Calculated properties

Task: estimate the r²SCAN+rVV10 result for an Ir adatom on Ir(100) (remark: this method missed its lab check on barriers).
Answer: hopping diffusion barrier E_hop along the lowest-barrier direction 1.238 eV and activation energy for adatom exchange with a surface atom 0.594 eV

Task: estimate the DFT (PBEsol) result for a F monomer on Al(111) (remark: the same calculation in r2SCAN+rVV10 missed its lab check on barriers).
Answer: hopping diffusion barrier E_hop along the lowest-barrier direction 0.182 eV

Q: What does r²SCAN+rVV10 give for a single adsorbed Cu atom on Cu(100) with Cl coadsorbed at 0.25 ML (remark: not checked against measurements; the added element's arrangement is assumed)?
A: The hopping diffusion barrier E_hop along the lowest-barrier direction is 0.350 eV.

Q: What does DFT (PBEsol) give for a single Mo adatom on bare MgO(100) (remark: the same calculation in r2SCAN+rVV10 missed its lab check on barriers)?
A: The hopping diffusion barrier E_hop along the lowest-barrier direction is 0.180 eV.

Q: What does r²SCAN+rVV10 give for a Rh self-adatom on Rh(111) with 25 at.% Ru in the outermost layer (remark: not checked against measurements; the program warned about an electronic state; the slab's magnetism may be an artefact; the added element's arrangement is assumed)?
A: The hopping diffusion barrier E_hop along the lowest-barrier direction is 0.463 eV.

Q: What does RPBE give for a single Ir adatom on Mo(110) under 1.5% of biaxial compression (remark: not checked against measurements)?
A: The hopping diffusion barrier E_hop along the lowest-barrier direction is 0.745 eV.

Q: What does DFT (PBEsol) give for an isolated Mo adatom on a pseudomorphic Nb monolayer on Ta(110) (remark: not checked against measurements; the added element's arrangement is assumed)?
A: The hopping diffusion barrier E_hop along the lowest-barrier direction is 0.437 eV.

Task: estimate the DFT (PBEsol) result for a single Ru adatom on a pseudomorphic two-layer Cu film on Ru(0001) (remark: not checked against measurements; the adatom is metastable, as it's lower once it enters or rearranges the surface; the added element's arrangement is assumed).
Answer: hopping diffusion barrier E_hop along the lowest-barrier direction 0.392 eV and activation energy for adatom exchange with a surface atom 0.189 eV